Computed values

[PBEsol ΔSCF on r2SCAN+rVV10 geometries] bare a-InGaZnO4 surface, surface In atom (bonded to 3 O; 1.3 Å below the adsorbate-free surface's top heavy atom) beside reacted Si2H6 (split into H3OSi (with O from the slab, with no bond to the surface) and SiH3 (on O)), θ = 0.86 nm⁻² (remark: its lab check passed, but had no case like this; one small patch, and a learned potential made the glass; its calibration, in a metal, may not carry over; other products may be lower): core-level In 3d5/2 binding energy (from the vacuum level of the adsorbate-free surface, calibrated to one measured line) = 450.03 eV
[PBEsol ΔSCF on r2SCAN+rVV10 geometries] hydroxylated cubic bixbyite In2O3(111) (3.4 bridging OH/nm²), surface In atom (bonded to 5 O; 1.3 Å below the surface's top heavy atom; one of 3 alike) (remark: its calibration, in a metal, may not carry over): core-level In 3d5/2 binding energy (from the vacuum level, calibrated to one measured line) = 448.39 eV
[r2SCAN ΔSCF on r2SCAN+rVV10 geometries] InP(110) (clean surface), surface In atom (bonded to 3 P, and to C of the adsorbate; 0.1 Å below the adsorbate-free surface's top heavy atom) beside reacted GaMe3 (split into C2H6Ga (on P) and CH3 (on In)), θ = 0.68 nm⁻² (remark: its lab check passed, but had no case like this; its calibration, in a metal, may not carry over; other products may be lower): core-level In 3d5/2 binding energy (from the vacuum level of the adsorbate-free surface, calibrated to one measured line) = 448.82 eV
[HSE06 ΔSCF on r2SCAN+rVV10 geometries] α-cristobalite SiO2(101) with 4.9 single silanols per nm², In atom (bonded to 3 C, and to O of the surface) of intact adsorbed InEt3, coverage 0.61 per nm² (remark: its lab check passed, but had no case like this; its calibration, in a metal, may not carry over): core-level In 3d5/2 binding energy (from the vacuum level of the adsorbate-free surface, calibrated to one measured line) = 449.10 eV
[r2SCAN ΔSCF on r2SCAN+rVV10 geometries] clean α-Al2O3(0001), In atom (in CH3In; bonded to C, and to 3 O of the surface) of reacted InMe3 (split into CH3In (on O) and 2 × CH3 (on Al)), θ = 0.73 nm⁻² (remark: its lab check passed, but had no case like this; its calibration, in a metal, may not carry over; other products may be lower): core-level In 3d5/2 binding energy (from the vacuum level of the adsorbate-free surface, calibrated to one measured line) = 450.29 eV